{"compound": "In2PAs", "space_group": "#115", "system": "neutral In on the P site (InP), 32-atom cell, from the pure elements", "method": "revPBE", "remark": "doubtful: it includes the strain energy of another functional's geometry", "formation energy E_f [eV]": 2.30}
{"compound": "TaWAl10", "space_group": "#149", "system": "neutral missing Al atom (VAl) (site 1 of 5), 36-atom cell, from the pure elements", "method": "MACE-MPA-0 (machine-learned potential)", "formation energy E_f [eV]": 1.78}
{"compound": "HfZr3O8", "space_group": "#25", "system": "neutral missing O atom (VO) (site 6 of 6), 24-atom cell, from the pure elements", "method": "PBEsol", "formation energy E_f [eV]": 6.00}
{"compound": "Ru2Pt", "space_group": "#155", "system": "neutral missing Pt atom (VPt), 24-atom cell, Pt-rich", "method": "MACE-MPA-0 (machine-learned potential)", "formation energy E_f [eV]": 2.14}